Simulation summary

PBEsol gives an atomically thin sheet of ScTeCl a mean in-plane Young's modulus of the sheet of 41.47 N/m.
PBEsol predicts that an atomically thin sheet of SnSSe has a mean in-plane Young's modulus of the sheet of 65.02 N/m.
LDA predicts that an atomically thin sheet of ordered GaTe₀.₅Se₀.₅ has a mean in-plane Young's modulus of the sheet of 67.17 N/m.
MACE-MPA-0 (machine-learned potential) predicts that a sheet of HfSnTeS3 (remark: doubtful: differences from other cells or methods may come from unequal k-meshes, smearings or other settings) has a mean in-plane Young's modulus of the sheet of 43.01 N/m.
PBEsol gives an atomically thin sheet of BiSbSeTe₂ a mean in-plane Young's modulus of the sheet of 57.06 N/m.
BLYP gives a sheet of CdI2 (remark: doubtful: the result may have an error that comes from the set-up or the analysis) a mean in-plane Young's modulus of the sheet of 6.590 N/m.
PBEsol gives an atomically thin sheet of InTe a mean in-plane Young's modulus of the sheet of 43.49 N/m.
PBEsol predicts that an atomically thin sheet of CeNI has a mean in-plane Young's modulus of the sheet of 117.1 N/m.